LuYZrTa in Pmm2, #25, under biaxial strain of -2.25% in the (001) plane, other dimensions fixed by GGA-PBEsol => computed band gap 0.0 eV